Task: estimate the rigid-ion Morse (force field) result for Al<sub>2</sub>MgO<sub>6</sub>Ti (R3, no. 146) (-2.4% uniaxial strain parallel to [0001]).
Answer: energy relative to the unstrained cell 5.662 meV/atom and uniaxial stress, positive in tension -8.024 GPa

Q: What does GFN1-xTB (tight binding) give for AlGa<sub>3</sub>N<sub>4</sub> (P-43m, no. 215) (+2.4% biaxial strain parallel to (001))?
A: The energy relative to the unstrained cell is 6.547 meV/atom and the mean in-plane stress, positive in tension is 3.330 GPa.

Q: What does HISS give for In5PSb4 (R3m) (-3% biaxial strain in the (0001) plane)?
A: The energy relative to the unstrained cell is 21.20 meV/atom and the mean in-plane stress, positive in tension is -3.638 GPa.

Q: What does PET-OMAD-S (machine-learned potential) give for Ge<sub>3</sub>Si<sub>5</sub> (R3m, no. 160) (-1.6% uniaxial strain parallel to [0001])?
A: The energy relative to the unstrained cell is 2.418 meV/atom and the uniaxial stress, positive in tension is -2.290 GPa.

Task: estimate the r²SCAN+rVV10 result for Al<sub>2</sub>In<sub>3</sub>P<sub>4</sub>Sb (R3m, no. 160) (+4.5% biaxial strain parallel to (0001)).
Answer: energy relative to the unstrained cell 41.76 meV/atom and mean in-plane stress, positive in tension 5.559 GPa

Q: What does PBEsol give for AlB<sub>2</sub>GaN<sub>4</sub> (Amm2, no. 38) (-1.5% biaxial strain parallel to (001))?
A: The energy relative to the unstrained cell is 6.017 meV/atom and the mean in-plane stress, positive in tension is -7.603 GPa.

Task: estimate the PET-OMAD-S (machine-learned potential) result for AgCsRbSb (Ama2, no. 40) (+1.5% biaxial strain parallel to (001)).
Answer: energy relative to the unstrained cell 2.042 meV/atom and mean in-plane stress, positive in tension 0.537 GPa

Q: What does r2SCAN give for SrO3 (Aea2) (+1.5% shear strain between [100] and [010])?
A: The energy relative to the unstrained cell is 0.326 meV/atom and the shear stress is 0.488 GPa.